Task: estimate the PET-MAD-S 1.6 (machine-learned potential) result for the (11-20) face of Ga2AlAs3 in P3m1 (film thickness 10.2 Å).
Answer: surface energy γ 0.74 J/m²

Task: estimate the DFT-PBEsol result for ZrTa2HfN2 in P4mm.
Answer: cell parameter a 3.087 Å and lattice constant c 9.005 Å

Task: estimate the DFT-r2SCAN result for the (100) face of GdPd2P2 in I4/mmm (film thickness 8.2 Å).
Answer: electron work function 4.08 eV

Q: What does SevenNet-l3i5 (machine-learned potential) give for the (10-10) face of HfZrC2 in R-3m (film thickness 3.8 Å)?
A: The surface energy γ is 2.43 J/m².